HSE06 gives Pt substituting for In (Pt_In) in amorphous InGaZnO4 (remark: this method missed its lab check; a learned potential made the glass; only 3 of 6 sites gave a value) a site-to-site standard deviation of the vertical transition level (+1 → 0) relative to the valence band maximum of 0.26 eV.
HSE06 predicts that an interstitial Ti atom (Ti_i) in amorphous Al2O3 (remark: this method missed its lab check; a learned potential made the glass) has a site-to-site standard deviation of the vertical transition level (+3 → +2) relative to the valence band maximum of 0.30 eV, a site-to-site standard deviation of the vertical transition level (+2 → +3) relative to the valence band maximum of 0.48 eV, a site-to-site standard deviation of the vertical transition level (+1 → +2) relative to the valence band maximum of 0.45 eV and a site-to-site standard deviation of the vertical transition level (0 → +1) relative to the valence band maximum of 0.36 eV.
HSE06 predicts that Au substituting for Zr (Au_Zr) in amorphous ZrO2 (remark: this method missed its lab check; a learned potential made the glass) has a site-to-site standard deviation of the vertical transition level (0 → -1) relative to the valence band maximum of 0.42 eV, a site-to-site standard deviation of the vertical transition level (-1 → -2) relative to the valence band maximum of 0.20 eV, a site-to-site standard deviation of the vertical transition level (-2 → -1) relative to the valence band maximum of 0.38 eV, a site-to-site standard deviation of the vertical transition level (-2 → -3) relative to the valence band maximum of 0.45 eV and a site-to-site standard deviation of the vertical transition level (-3 → -2) relative to the valence band maximum of 0.37 eV.